Within r²SCAN+rVV10, a Pca2_1 Hf0.5Zr0.5O2 (100) slab in vacuum (6 cation layers) (polar along c, Hf and Zr ordered in alternate layers, after adsorption of 1 HCl on each face of the 26 Å² cell) (remark: not checked against measurements) is found to have an interplanar spacing of cation planes 1 and 2, indexed from the surface the polarization points toward of 2.640 Å, an interplanar spacing of cation planes 2 and 3, indexed from the surface the polarization points toward of 2.635 Å, an interplanar spacing of cation planes 3 and 4, indexed from the surface the polarization points toward of 2.632 Å, an interplanar spacing of cation planes 4 and 5, indexed from the surface the polarization points toward of 2.636 Å and an interplanar spacing of cation planes 5 and 6, indexed from the surface the polarization points toward of 2.639 Å. Within r²SCAN+rVV10, a Pca2_1 HfO2 (001) slab in vacuum (7 cation layers) (polar c axis, bare surfaces, positive and negative faces defined by the polarization before relaxation) (remark: not checked against measurements; the film left that phase as it relaxed, and what it became depends on the search) is found to have an interplanar spacing of cation planes 1 and 2, indexed from the surface the polarization points toward of 2.636 Å, an interplanar spacing of cation planes 2 and 3, indexed from the surface the polarization points toward of 2.626 Å, an interplanar spacing of cation planes 3 and 4, indexed from the surface the polarization points toward of 2.623 Å, an interplanar spacing of cation planes 4 and 5, indexed from the surface the polarization points toward of 2.632 Å, an interplanar spacing of cation planes 5 and 6, indexed from the surface the polarization points toward of 2.626 Å and an interplanar spacing of cation planes 6 and 7, indexed from the surface the polarization points toward of 2.731 Å.